{"compound": "Cu", "space_group": "Fm-3m", "system": "solute Ag on the (111) surface, unreconstructed, with the B step (close-packed, with a triangular microfacet), on the vicinal (332) surface with terraces 11.7 Å wide, one Ag per 7.6 Å of step", "method": "RPBE on rescaled PBEsol geometries", "remark": "not checked against measurements", "step binding energy (most stable step site vs. most stable terrace site, positive if the step is favored) [eV]": 0.18, "shift in step-edge energy per unit length for terrace-to-step transfer of silver [meV/Å]": -23, "log₁₀ of the step/terrace Boltzmann population ratio per site at 25 °C (lowest-energy site of each, dilute limit)": 3.0, "log₁₀ of the step/terrace Boltzmann population ratio per site at 200 °C (lowest-energy site of each, dilute limit)": 1.9, "log₁₀ of the step/terrace Boltzmann population ratio per site at 400 °C (lowest-energy site of each, dilute limit)": 1.3}